Calculated properties

Crystal	Case	Theory	Remark	Harmonic ν_max of H [1/cm]	net Bader charge of H [e]
H_i defect in amorphous In-Si oxide, cation ratio In:Si = 14:1	total charge -1, r(H–In)₁ = 1.78 Å, r(H–In)₂ = 2.27 Å, r(H···O) = 2.45 Å to the nearest O	r2SCAN meta-GGA	a learned potential made the glass; this method's wavenumbers just missed their lab check	1605	-0.41
interstitial H in amorphous In-Sn-Zn oxide (In:Sn:Zn = 1:1:1)	charge -1, with H bonded to In at 1.77 Å, Sn at 1.89 Å, and 2.38 Å from the nearest O	r2SCAN meta-GGA	a learned potential made the glass; this method's wavenumbers just missed their lab check	1835	-0.43
an O vacancy holding one H in amorphous In-W oxide (In:W = 5:1)	charge +1, with H bonded to In at 1.91 Å, In at 2.22 Å, In at 2.41 Å, and 2.60 Å from the nearest O	r2SCAN meta-GGA	a learned potential made the glass; this method's wavenumbers just missed their lab check	1230	-0.50
H at an interstitial site in amorphous In-Hf-Zn oxide (In:Hf:Zn = 3:1:2 at. ratio)	total charge -1, r(Zn–H) = 1.53 Å, r(H···O) = 2.50 Å to the nearest O	r2SCAN meta-GGA	a learned potential made the glass; this method's wavenumbers just missed their lab check	1884	-0.38
one H sitting in an O vacancy of amorphous In-La oxide having In:La = 5:1	charge state +1, H bonded to In (1.78 Å) and La (2.78 Å), closest O 2.80 Å away from H	r2SCAN meta-GGA	a learned potential made the glass; this method's wavenumbers just missed their lab check	1514	-0.44
an O vacancy holding one H in amorphous In-Ga-Sn oxide (In:Ga:Sn = 4:1:1)	charge +1, with H bonded to In at 1.87 Å, In at 1.97 Å, and 2.71 Å from the nearest O	r2SCAN meta-GGA	a learned potential made the glass; this method's wavenumbers just missed their lab check	1458	-0.46
one H substituting for O in amorphous In-Si-Zn oxide (In:Si:Zn = 3:1:2)	total charge -1, r(H–In)₁ = 1.98 Å, r(H–In)₂ = 1.99 Å, r(H···O) = 2.44 Å to the nearest O	r2SCAN meta-GGA	a learned potential made the glass; this method's wavenumbers just missed their lab check	1192	-0.46
H_i defect in amorphous Sn-Zn oxide, cation ratio Sn:Zn = 1:2	charge q = -1, H threefold coordinated to Zn at 1.63, 1.86 and 1.92 Å, with its closest O 2.50 Å away	r2SCAN meta-GGA	a learned potential made the glass; this method's wavenumbers just missed their lab check	1598	-0.44